Computed values

amorphous Ga2O3, Ga atom (neighbours O at 1.82, 1.83, 1.87 and 1.88 Å; nearest metal Ga at 2.99 Å; 4.13 Å from the defect) at an O vacancy with one H 3.0 Å away (charge 0; as H on metal; the missing O was bonded to 3 Ga; the metals nearest to the vacant site are Ga at 1.2 Å, Ga at 1.8 Å, Ga at 2.5 Å, Ga at 3.1 Å and Ga at 3.2 Å) | r2SCAN meta-GGA (remark: not checked against measurements; a learned potential made the glass; this method's Ga and In couplings were 30 to 70% too small in two measured radicals; the isotropic part lacks core polarization; this form is never the stable one in HSE06) | A_iso(⁶⁹Ga) 43.9 MHz | ⁶⁹Ga hyperfine tensor principal component with the smallest absolute value 41.9 MHz | intermediate-magnitude ⁶⁹Ga A-tensor principal component 42.7 MHz | principal ⁶⁹Ga hyperfine coupling constant of largest magnitude 47.0 MHz